Simulation summary

| Crystal | Case | Method | Remark | Core-level Zn 2p binding-energy shift (relative to its element's mean in the defect-free film) [eV] |
|---|---|---|---|---|
| a-InGaZnO₄ | Zn atom (neighbours O at 1.91, 1.91 and 2.06 Å; nearest metal Ga at 3.05 Å; 2.19 Å from the defect) at an O vacancy (charge +2; the missing O was bonded to 1 In and 3 Zn; nearest metals Zn at 2.2 Å, In at 2.2 Å, Zn at 2.4 Å, Zn at 2.5 Å and Zn at 3.3 Å) | r2SCAN ΔSCF | not checked against measurements; a learned potential made the glass; without the cell's charged background, about 0.2 eV higher per unit of positive charge | 1.21 |